With r2SCAN, we obtain for a thin film exposing the (100) face of gold copper germanide Au₂Cu₈Ge (roughly 13 angstroms thick, using the ordered phase's crystallographic axes, outermost gold atoms replaced by silver) a calculated band-gap energy of 0.00 eV. Calculations on the rhombohedral zinc selenide ZnSe (112̄0) surface [R3m] (t_film = 8.0 Å) with HSE06 yield a calculated band-gap energy of 3.06 eV. Experimentally, bulk ZnSe (cubic, F-43m) has a band gap of 2.6 eV. With BEEF-vdW, we obtain for hexagonal Ti₃Ni₃Ge₂Si [P6̄2m] a calculated band-gap energy of 0.00 eV. Calculations on the tetragonal Ti-Pt-Al compound TiPt₂Al (110) surface [P4/mmm] (t_film = 4.0 Å) with HISS+SOC yield a calculated band-gap energy of 0.00 eV. Calculations on the (110) surface of Y4AgZn [P4/mmm] (12.5 Å film) with HISS yield a calculated band-gap energy of 0.00 eV. Calculations on the rhombohedral CaZnAsH (112̄0) surface [R3̄m] (t_film = 6.1 Å) with HSE06 yield a calculated band-gap energy of 1.64 eV. With HSE06, we obtain for cubic gold indium antimonide AuInSb [F4̄3m] a calculated band-gap energy of 0.00 eV. Calculations on monoclinic barium silver chromium telluride BaAgCrTe₃ [P2₁/m] with HSE06 yield a calculated band-gap energy of 0.50 eV. Calculations on the (110) surface of Hf5Pd3 [P4/mmm] (11.4 Å film) with PBEsol yield a calculated band-gap energy of 0.00 eV. With rVV10, we obtain for TeAsCl [P3m1] a calculated band-gap energy of 0.81 eV. Calculations on the hexagonal Cr-Pd-Cu compound CrPd₃Cu₃ (0001) surface [P6₃/m] (t_film = 6.6 Å) with PBEsol (remark: not the ground state) yield a calculated band-gap energy of 0.00 eV. With HISS+SOC, we obtain for the trigonal HgZn₂S₂Se (112̄0) surface [P3m1] (t_film = 9.9 Å) a calculated band-gap energy of 2.66 eV.